First-principles data

compound  symmetry  system  functional  remark  hole effective mass (harmonic mean over directions) [m₀]
TiZrHfSiO8  P2, #3  ε_biax = +2% in the (100) plane  DFT-PBEsol  doubtful  3.227
ordered Hf0.5Ti0.5O2  P-4m2, #115  -  DFT-PBE  doubtful  1.233
ZrSi5N8  I-4, #82  -  GFN1-xTB (tight binding)  doubtful  3.254
Pb2TiSnO6  Amm2  -  DFT-r2SCAN  -  0.600